[r2SCAN] SrMgPd₃Si [P-6m2, hexagonal]: magnetic moment per atom = 0.00 μB/atom
[r2SCAN] CaNH [Pnma, orthorhombic]: magnetic moment per atom = 0.00 μB/atom
[r2SCAN+U] K₂MnTeO₆ [P-6m2, hexagonal]: magnetic moment per atom = 0.00 μB/atom
[r2SCAN] MgOs [P4/mmm, tetragonal] (remark: the magnetic order is undecided): magnetic moment per atom = 0.40 μB/atom
[r2SCAN] MgNbF₇ [Imma, orthorhombic]: magnetic moment per atom = 0.00 μB/atom
[PBE] Na₅GaSe₄ [P2₁/m, monoclinic]: magnetic moment per atom = 0.00 μB/atom
[r2SCAN+rVV10] Tl₂PbTe₂ [P-3m1, trigonal]: magnetic moment per atom = 0.00 μB/atom
[rev-vdW-DF2] TlOH [R-3m, rhombohedral]: magnetic moment per atom = 0.00 μB/atom
[r2SCAN] VCuAl [P6₃/mmc, hexagonal]: magnetic moment per atom = 0.00 μB/atom
[r2SCAN] TlLaHf2S6 [C2/m]: magnetic moment per atom = 0.00 μB/atom
[r2SCAN+rVV10] Mn₄Ni₉Ge₃ [Pm-3m, cubic]: magnetic moment per atom = 1.16 μB/atom
[r2SCAN+D4] N₃Cl [Cmc2₁, orthorhombic]: magnetic moment per atom = 0.00 μB/atom